Within DFT-HSE06, Na3Li3Lu4O9 (P21/m) is found to have a calculated E_gap of 4.59 eV.
Within DFT-r2SCAN, hexagonal hafnium beryllium boride Hf3BeB5 (P-62m) is found to have a ρ(300 K) of 8.4 μΩ-cm.
Within r2SCAN+rVV10, monoclinic cesium indium arsenide Cs3InAs2 (P21/c) is found to have a shear modulus G of 5 GPa and a Young's modulus of 14 GPa.
LiLuMg18Se16S4 (P3m1) (gap: G0W0, wavelength: 589, thickness: 500) was studied in r2SCAN with independent particles and G0W0's gap, where absorption reaches 1 per μm (remark: by direct transitions alone, 3.06 eV above the indirect gap), where its E(α = 1 μm⁻¹) equals 4.66 eV.
Within DFT-HSE06, rhombohedral Sr2Eu(PO4)2 (R-3m) is found to have a calculated E_gap of 3.42 eV.
Within r2SCAN+U, K2NiO2 (Immm) is found to have a calculated E_gap of 2.23 eV.
monoclinic magnesium iron oxide Mg4FeO5 (P21/m) was studied in r2SCAN+U, where its density equals 3.46 g/cm3 and its formation energy with respect to competing phases equals 67 meV atom⁻¹.
Within DFT-r2SCAN, orthorhombic Pt-Cu-Zn compound PtCu5Zn3 (Imm2) is found to have a density of 10.40 g/cm3, a formation energy with respect to competing phases of 35 meV atom⁻¹, a crystal binding energy relative to isolated atoms of 3.46 eV atom⁻¹ and a DOS at EF of 0.33 per eV per atom.
MgS (P63/mmc) was studied in r2SCAN+rVV10, where its phononic thermal conductivity κph parallel to the crystallographic a axis at 300 K from the BTE at the r2SCAN level equals 13.96 W/(m·K), its BTE-calculated b-direction phonon thermal conductivity κph at 300 K in r2SCAN equals 13.96 W/(m·K), its c-axis κ_lat at 300 K from first-principles Boltzmann transport (r²SCAN) equals 28.54 W/(m·K), its phonon mean free path at 50% cumulative lattice thermal conductivity at 300 K (BTE, r2SCAN) equals 47.9 nm, its r2SCAN-BTE orientationally averaged lattice thermal conductivity at 300 K in the isotopically pure limit equals 19.24 W/(m·K) and its four-phonon (4ph) share of scattering among the phonons responsible for heat transport at 300 K from the Peierls–Boltzmann equation in r2SCAN equals 12.4 %.
rhombohedral gadolinium yttrium nitride GdYN2 (R-3m) was studied in DFT-r2SCAN, where its V/N equals 15.0 Å³ per atom.
Within DFT-HSE06, monoclinic lanthanum cadmium palladium oxide La2CdPdO6 (P21/c) is found to have an E_f of -2.14 eV atom⁻¹.
The (11-1) surface of CuGaTeSe (Cc) was studied in r2SCAN+rVV10, where its specific surface energy equals 0.57 J m⁻².